Calculated properties

Compound & System & Functional & Remark & Intrinsic-atomic-orbital (IAO) charge of O (ground state) [e] \\
\hline
amorphous Al2O3 on amorphous InGaZnO4 & added O atom (bonded to 1 Ga at 1.88 Å and 2 In at 2.15 to 2.16 Å; 6.4 Å into the amorphous InGaZnO4 from the interface) at interstitial O (charge -2; 6.4 Å into the amorphous InGaZnO4 from the interface) in a stack & HSE06 & one small model of the interface; includes a wider rearrangement of the stack & -0.83 \\
GeO$_2$/Ge(001) stack & O atom (bonded to 2 Ge at 1.77 Å with an angle of 125°; 3.9 Å from the defect's centre; 5.0 Å into the amorphous GeO2 from the interface) at a Ge dangling bond (backed by three O) (charge 0; spin moment 1 μB; 3.6 Å into the amorphous GeO2 from the interface) in a stack & HSE06 & one small model of the interface & -0.83 \\
Al$_2$O$_3$/GaN(0001) stack & added O atom (bonded to 3 Ga at 1.92 to 1.93 Å; 1.2 Å into the GaN from the interface at the N face (000-1) of GaN) at an N dangling bond (backed by three Ga) with O in place of the N (charge 0; 1.2 Å into the GaN from the interface at the N face (000-1) of GaN) in a stack & HSE06 & one small model of the interface; the glass has partly ordered & -0.74 \\
HfO$_2$ on InGaZn$_4$O$_7$ (both amorphous) & O atom (bonded to 2 Zn at 1.92 to 2.12 Å and 1 In at 2.12 Å; 5.1 Å from the defect's centre; 2.5 Å into the amorphous InGaZn4O7 from the interface) at N on O's site with added H (charge 0; 6.8 Å into the amorphous InGaZn4O7 from the interface) in a stack & HSE06 & one small model of the interface & -1.10 \\
HfO$_2$ on InGaZnO$_4$ (both amorphous) & O atom (bonded to 3 Hf at 2.03 to 2.07 Å; 2.4 Å from the defect's centre; 1.9 Å into the amorphous HfO2 from the interface) at an O vacancy (charge 0; 1.8 Å into the amorphous HfO2 from the interface) in a stack & HSE06 & one small model of the interface; this charge may be bound only by the small cell & -0.69 \\
Si4O5N2 on Si(001) & O atom (bonded to 2 Si at 1.63 to 1.64 Å with an angle of 135°; 2.8 Å from the defect's centre; 4.4 Å into the amorphous Si4O5N2 from the other interface) at an O vacancy (charge 0; 4.2 Å into the amorphous Si4O5N2 from the interface) in a stack & HSE06 & one small model of the interface & -0.91 \\
interface model of orthorhombic Hf$_{0.5}$Zr$_{0.5}$O$_2$(100) on a-SiO$_2$ & O atom (bonded to 1 Si at 1.64 Å, 1 Hf at 2.16 Å and 1 Zr at 2.21 Å; 3.0 Å from the defect's centre; 0.1 Å into the orthorhombic Hf0.5Zr0.5O2 from the interface) at an O vacancy with added H (charge +1; 0.8 Å into the orthorhombic Hf0.5Zr0.5O2 from the interface) in a stack & HSE06 & one small model of the interface; the alloy is an ordered stand-in & -0.85 \\
ZrO$_2$/SiO$_2$ bilayer on (001) silicon & O atom (bonded to 2 Si at 1.64 to 1.66 Å with an angle of 142°; 3.2 Å from the defect's centre; at the Si/SiO2 interface at the channel's upper face) at interstitial H (charge -1; 2.8 Å into the amorphous SiO2 from the Si/SiO2 interface at the channel's upper face) in a stack & HSE06 & one small model of the interface; atoms move off their sites & -0.89 \\
SiO$_2$ on a 4H-SiC(1$\bar{1}$00) substrate & O atom (bonded to 2 Si at 1.60 to 1.61 Å with an angle of 148°; 4.8 Å from the defect's centre; 2.5 Å into the amorphous SiO2 from the interface) at an O vacancy (charge 0; 5.4 Å into the amorphous SiO2 from the interface) in a stack & HSE06 & one small model of the interface & -0.92 \\
HfO$_2$ with an interfacial layer of SiO$_2$ on Si$_{0.75}$Ge$_{0.25}$(001) strained to match silicon & O atom (bonded to 2 Si at 1.61 to 1.63 Å with an angle of 147°; 2.5 Å from the defect's centre; 1.0 Å into the amorphous SiO2 from the Si0.75Ge0.25/SiO2 interface at the channel's upper face) at an O vacancy with added F (charge +1; at the Si0.75Ge0.25/SiO2 interface at the channel's upper face) in a stack & HSE06 & one small model of the interface; the alloy is an ordered stand-in & -0.89 \\
HfO$_2$/Si(001) stack & O atom (bonded to 3 Hf at 2.02 to 2.15 Å; 2.5 Å from the defect's centre; 3.8 Å into the amorphous HfO2 from the interface) at an O vacancy (charge +2; 3.2 Å into the amorphous HfO2 from the interface) in a stack & HSE06 & one small model of the interface & -0.75 \\
monolayer WS$_2$ capped with amorphous HfO$_2$ & O atom (bonded to 4 Hf at 2.06 to 2.44 Å; 4.2 Å from the defect's centre; 4.1 Å into the amorphous HfO2 from the other interface) at an O vacancy (charge +2; 6.2 Å into the amorphous HfO2 from the interface) in a stack & HSE06 on HSE06+D3(BJ) geometries & one small model of the interface; includes a wider rearrangement of the stack & -0.75 \\
HfO2/SiO2 on Si(001) & O atom (bonded to 3 Hf at 2.04 to 2.16 Å; 2.2 Å from the defect's centre; 4.5 Å into the amorphous HfO2 from the SiO2/HfO2 interface nearest the channel's lower face) at an O vacancy (charge 0; 4.5 Å into the amorphous HfO2 from the SiO2/HfO2 interface nearest the channel's upper face) in a stack & HSE06 & one small model of the interface & -0.77 \\
SiO2 on Si0.5Ge0.5(001) strained to Si & O atom (bonded to 2 Si at 1.64 to 1.65 Å with an angle of 157°; 2.6 Å from the defect's centre; 2.2 Å into the amorphous SiO2 from the interface) at an O vacancy (charge 0; 3.0 Å into the amorphous SiO2 from the interface) in a stack & HSE06 & one small model of the interface; the alloy is an ordered stand-in & -0.91 \\
HfO$_2$ on InGa$_3$Zn$_2$O$_8$ (both amorphous) & O atom (bonded to 2 Ga at 1.80 to 1.91 Å and 1 Zn at 1.95 Å; 2.7 Å from the defect's centre; 5.6 Å into the amorphous InGa3Zn2O8 from the other interface) at an O vacancy with added N (charge 0; spin moment 1 μB; 6.4 Å into the amorphous InGa3Zn2O8 from the interface) in a stack & HSE06 & one small model of the interface & -0.90 \\